{"formula": "Zn2Sn2As3P", "sg": "C2", "xc": "r2SCAN+rVV10", "⟨q_Bader⟩(Zn) [e]": 0.60, "⟨q_Bader⟩(Sn) [e]": 0.87, "⟨q_Bader⟩(As) [e]": -0.70, "⟨q_Bader⟩(P) [e]": -0.84}
{"formula": "C18H15ClN2O2", "sg": "P-1", "xc": "r2SCAN+rVV10", "⟨q_Bader⟩(C) [e]": 0.22, "⟨q_Bader⟩(H) [e]": 0.09, "⟨q_Bader⟩(O) [e]": -1.23, "⟨q_Bader⟩(N) [e]": -1.28, "⟨q_Bader⟩(Cl) [e]": -0.23}
{"formula": "Mg2Cu", "sg": "I4/mcm", "xc": "DFT-r2SCAN", "⟨q_Bader⟩(Mg) [e]": 1.28, "⟨q_Bader⟩(Cu) [e]": -2.56}
{"formula": "CaCuGa", "sg": "Imm2", "xc": "DFT-r2SCAN", "⟨q_Bader⟩(Ca) [e]": 1.35, "⟨q_Bader⟩(Cu) [e]": -0.73, "⟨q_Bader⟩(Ga) [e]": -0.62}
{"formula": "Eu2SnBr6", "sg": "R-3m", "xc": "r2SCAN+rVV10", "⟨q_Bader⟩(Eu) [e]": 1.53, "⟨q_Bader⟩(Sn) [e]": 1.19, "⟨q_Bader⟩(Br) [e]": -0.71}
{"formula": "CoW(PO4)2", "sg": "P21/m", "xc": "r2SCAN+U", "⟨q_Bader⟩(Co) [e]": 1.50, "⟨q_Bader⟩(W) [e]": 2.60, "⟨q_Bader⟩(P) [e]": 3.87, "⟨q_Bader⟩(O) [e]": -1.48}
{"formula": "K2RuO3", "sg": "P63/m", "xc": "DFT-r2SCAN", "⟨q_Bader⟩(K) [e]": 0.86, "⟨q_Bader⟩(Ru) [e]": 1.35, "⟨q_Bader⟩(O) [e]": -1.03}
{"formula": "Ca2AgAl4Si3", "sg": "P-4m2", "xc": "DFT-r2SCAN", "⟨q_Bader⟩(Ca) [e]": 1.39, "⟨q_Bader⟩(Ag) [e]": -1.59, "⟨q_Bader⟩(Al) [e]": 1.46, "⟨q_Bader⟩(Si) [e]": -2.34}
{"formula": "Ba2Sr2In2N", "sg": "I41/amd", "xc": "DFT-r2SCAN", "⟨q_Bader⟩(Ba) [e]": 1.07, "⟨q_Bader⟩(Sr) [e]": 1.32, "⟨q_Bader⟩(In) [e]": -1.40, "⟨q_Bader⟩(N) [e]": -1.96}
{"formula": "Hf10VSnSb4", "sg": "I422", "xc": "DFT-r2SCAN", "⟨q_Bader⟩(Hf) [e]": 0.91, "⟨q_Bader⟩(V) [e]": -0.58, "⟨q_Bader⟩(Sn) [e]": -1.82, "⟨q_Bader⟩(Sb) [e]": -1.68}
{"formula": "HoBi2O4Br", "sg": "P4/mmm", "xc": "DFT-r2SCAN", "⟨q_Bader⟩(Ho) [e]": 2.25, "⟨q_Bader⟩(Bi) [e]": 1.87, "⟨q_Bader⟩(O) [e]": -1.32, "⟨q_Bader⟩(Br) [e]": -0.72}
{"formula": "Pd5AuSn4", "sg": "Immm", "xc": "DFT-r2SCAN", "⟨q_Bader⟩(Pd) [e]": -0.46, "⟨q_Bader⟩(Au) [e]": -0.57, "⟨q_Bader⟩(Sn) [e]": 0.71}
{"formula": "ScNiPt2", "sg": "I4/mmm", "xc": "DFT-r2SCAN", "⟨q_Bader⟩(Sc) [e]": 1.67, "⟨q_Bader⟩(Ni) [e]": 0.10, "⟨q_Bader⟩(Pt) [e]": -0.89}
{"formula": "La2AgSb4", "sg": "P-4m2", "xc": "r2SCAN+rVV10", "⟨q_Bader⟩(La) [e]": 1.53, "⟨q_Bader⟩(Ag) [e]": -0.44, "⟨q_Bader⟩(Sb) [e]": -0.65}
{"formula": "Na2MgPb", "sg": "P63/mmc", "xc": "DFT-r2SCAN", "⟨q_Bader⟩(Na) [e]": 0.77, "⟨q_Bader⟩(Mg) [e]": 1.23, "⟨q_Bader⟩(Pb) [e]": -2.77}
{"formula": "Rb2MoO2F4", "sg": "Ama2", "xc": "DFT-r2SCAN", "⟨q_Bader⟩(Rb) [e]": 0.92, "⟨q_Bader⟩(Mo) [e]": 2.95, "⟨q_Bader⟩(O) [e]": -0.92, "⟨q_Bader⟩(F) [e]": -0.74}
{"formula": "NbOF3", "sg": "Aem2", "xc": "r2SCAN+rVV10", "⟨q_Bader⟩(Nb) [e]": 3.06, "⟨q_Bader⟩(O) [e]": -1.06, "⟨q_Bader⟩(F) [e]": -0.67}
{"formula": "Rb2PtH2", "sg": "R-3m", "xc": "r2SCAN+rVV10", "⟨q_Bader⟩(Rb) [e]": 0.77, "⟨q_Bader⟩(Pt) [e]": -0.74, "⟨q_Bader⟩(H) [e]": -0.40}
{"formula": "ScTaRuIr", "sg": "F-43m", "xc": "DFT-r2SCAN", "⟨q_Bader⟩(Sc) [e]": 1.58, "⟨q_Bader⟩(Ta) [e]": 1.31, "⟨q_Bader⟩(Ru) [e]": -1.06, "⟨q_Bader⟩(Ir) [e]": -1.83}
{"formula": "K3Na3CdBr8", "sg": "R-3m", "xc": "r2SCAN+rVV10", "⟨q_Bader⟩(K) [e]": 0.83, "⟨q_Bader⟩(Na) [e]": 0.88, "⟨q_Bader⟩(Cd) [e]": 1.09, "⟨q_Bader⟩(Br) [e]": -0.78}
{"formula": "Rb6Au4F", "sg": "P4/mnc", "xc": "DFT-r2SCAN", "⟨q_Bader⟩(Rb) [e]": 0.75, "⟨q_Bader⟩(Au) [e]": -0.90, "⟨q_Bader⟩(F) [e]": -0.89}
{"formula": "Zr3TiC2Sb2", "sg": "P3m1", "xc": "DFT-r2SCAN", "⟨q_Bader⟩(Zr) [e]": 1.64, "⟨q_Bader⟩(Ti) [e]": 1.52, "⟨q_Bader⟩(C) [e]": -2.17, "⟨q_Bader⟩(Sb) [e]": -1.04}
{"formula": "SrIrO4", "sg": "Cmc21", "xc": "DFT-r2SCAN", "⟨q_Bader⟩(Sr) [e]": 1.67, "⟨q_Bader⟩(Ir) [e]": 2.29, "⟨q_Bader⟩(O) [e]": -0.99}
{"formula": "LiPd2Al4", "sg": "R-3m", "xc": "DFT-r2SCAN", "⟨q_Bader⟩(Li) [e]": 0.84, "⟨q_Bader⟩(Pd) [e]": -3.47, "⟨q_Bader⟩(Al) [e]": 1.53}
{"formula": "K2GaAs2", "sg": "P21/c", "xc": "r2SCAN+rVV10", "⟨q_Bader⟩(K) [e]": 0.78, "⟨q_Bader⟩(Ga) [e]": 0.42, "⟨q_Bader⟩(As) [e]": -0.99}
{"formula": "Mg30ZnCoO32", "sg": "P4/mmm", "xc": "r2SCAN+U", "⟨q_Bader⟩(Mg) [e]": 1.74, "⟨q_Bader⟩(Zn) [e]": 1.30, "⟨q_Bader⟩(Co) [e]": 1.32, "⟨q_Bader⟩(O) [e]": -1.72}
{"formula": "HfCoSi3", "sg": "Cmmm", "xc": "DFT-r2SCAN", "⟨q_Bader⟩(Hf) [e]": 1.70, "⟨q_Bader⟩(Co) [e]": -1.53, "⟨q_Bader⟩(Si) [e]": -0.05}
{"formula": "La2Ir2Sn", "sg": "C2/c", "xc": "DFT-r2SCAN", "⟨q_Bader⟩(La) [e]": 1.45, "⟨q_Bader⟩(Ir) [e]": -1.36, "⟨q_Bader⟩(Sn) [e]": -0.18}
{"formula": "La2Ni3CuGe4", "sg": "P-4m2", "xc": "DFT-r2SCAN", "⟨q_Bader⟩(La) [e]": 1.54, "⟨q_Bader⟩(Ni) [e]": -0.43, "⟨q_Bader⟩(Cu) [e]": -0.20, "⟨q_Bader⟩(Ge) [e]": -0.40}
{"formula": "Ni6AuZn5", "sg": "P2/m", "xc": "DFT-r2SCAN", "⟨q_Bader⟩(Ni) [e]": -0.12, "⟨q_Bader⟩(Au) [e]": -0.65, "⟨q_Bader⟩(Zn) [e]": 0.28}
{"formula": "Mg2NiRuGe2", "sg": "Ibam", "xc": "DFT-r2SCAN", "⟨q_Bader⟩(Mg) [e]": 1.59, "⟨q_Bader⟩(Ni) [e]": -0.47, "⟨q_Bader⟩(Ru) [e]": -0.94, "⟨q_Bader⟩(Ge) [e]": -0.88}
{"formula": "Na2PtS2", "sg": "Cmc21", "xc": "DFT-r2SCAN", "⟨q_Bader⟩(Na) [e]": 0.86, "⟨q_Bader⟩(Pt) [e]": 0.02, "⟨q_Bader⟩(S) [e]": -0.87}